Calculated properties

Compound & Symmetry & Method & Result \\
\hline
AgAuCd$_{2}$ & Fm$\bar{3}$m & DFT-r2SCAN & Ag 4d electron count per atom (filled states) 9.9; centre of gravity of the occupied Ag 4d states with respect to the Fermi energy -5.20 eV; Au 5d electron count per atom (filled states) 9.8; centre of gravity of the occupied Au 5d states with respect to the Fermi energy -4.77 eV; Cd 4d electron count per atom (filled states) 10; centre of gravity of the occupied Cd 4d states with respect to the Fermi energy -9.44 eV \\
La$_{5}$O$_{4}$(SeO$_{3}$)$_{2}$Br$_{3}$ & C2/m & DFT-r2SCAN & La 5d electron count per atom (filled states) 1.1; DOS-weighted average of E − E$_{VBM}$ over occupied La 5d states -2.08 eV; La 4f electron count per atom (filled states) 0.2; DOS-weighted average of E − E$_{VBM}$ over occupied La 4f states -1.21 eV; Se 4p electron count per atom (filled states) 2.1; DOS-weighted average of E − E$_{VBM}$ over occupied Se 4p states -5.20 eV \\